First-principles data

DFT-PBEsol gives NaNCO [No. 160] (-0.75% isotropic strain within the (0001) plane) an orientationally averaged effective hole mass (harmonic average) of 2.405 m_0, a strain energy of 0.344 meV/atom and a half-trace of the in-plane stress tensor (compression negative) of -0.301 GPa.
mBJ predicts that SiC [No. 156] (external pressure of 5 GPa) has an orientationally averaged effective hole mass (harmonic average) of 0.581 m_0. Experimentally, SiC (4H, P63mc) at ambient pressure has a hole mass of 1 m_e (density-of-states).